First-principles data

| Compound | Symmetry | System | Method | Remark | DOS within ~0.2 eV of E$_{F}$ [states/eV per atom] |
|---|---|---|---|---|---|
| HfReSi | P-62m | constrained to the TaReSi lattice | BLYP | - | 0.256 |
| Lu2PtO2 | I4/mmm | - | LDA (VWN) | doubtful | 0.029 |
| Ti$_{3}$Te | Pm-3n | - | r2SCAN+rVV10 | - | 1.437 |
| Pt$_{3}$TeS$_{3}$Se$_{2}$ | Cm | - | TPSS | - | 0.161 |